DFT results

Nd2Na3SbSe6 (C2/m) | r2SCAN+rVV10 | formation energy -1.55 eV per atom
C9H10N2O5 (P-1) | r2SCAN+rVV10 | formation energy -0.48 eV per atom
SnMg2YN (P4/mmm) | r2SCAN meta-GGA | formation energy -0.89 eV per atom
C24H31KN4O16 (P-1) | r2SCAN+rVV10 | formation energy -0.32 eV per atom
WFe3Ir4 (C2/m) | r2SCAN meta-GGA | formation energy -0.18 eV per atom
Sc5Ni2PtIn2 (P4/mbm) | r2SCAN meta-GGA | formation energy -0.65 eV per atom
HfSc2YS6 (R3) | r2SCAN meta-GGA | formation energy -2.07 eV per atom
V2CrNi6 (C2/m) | r2SCAN meta-GGA | formation energy -0.10 eV per atom
Cu2C2N3H2Cl2 (Imma) | r2SCAN meta-GGA | formation energy -0.20 eV per atom
Li4NaF6 (Cmcm) | r2SCAN meta-GGA | formation energy -2.77 eV per atom
Fe(CO3)2 (P-3) | r2SCAN+U+rVV10 | formation energy -1.32 eV per atom
Bi2ZnCs4 (C2221) | r2SCAN+rVV10 | formation energy -0.52 eV per atom
Ti4Rb2H3F21 (P-1) | r2SCAN meta-GGA | formation energy -3.23 eV per atom
C8H12CuN2O8S2 (P21/c) | r2SCAN+rVV10 | formation energy -0.59 eV per atom
BiNa6F12 (P-1) | r2SCAN meta-GGA | formation energy -2.48 eV per atom
C9H16B10N2 (P-1) | r2SCAN+rVV10 | formation energy -0.11 eV per atom
GaPd4La2Sb3 (P-4m2) | r2SCAN meta-GGA | formation energy -0.97 eV per atom
LaScZnAl (F-43m) | r2SCAN meta-GGA | formation energy -0.34 eV per atom
ThKBr5 (Cmcm) | r2SCAN+rVV10 | formation energy -1.93 eV per atom
VNiRuGe (I-4m2) | r2SCAN meta-GGA | formation energy -0.32 eV per atom
Cu6Pd6Y (Immm) | r2SCAN meta-GGA | formation energy -0.35 eV per atom
SrBa2 (Cm) | r2SCAN meta-GGA | formation energy -0.05 eV per atom
PuScLi2Te4 (P2/m) | r2SCAN+rVV10 | formation energy -1.33 eV per atom
OsPuBa2O6 (Fm-3m) | r2SCAN meta-GGA | formation energy -2.66 eV per atom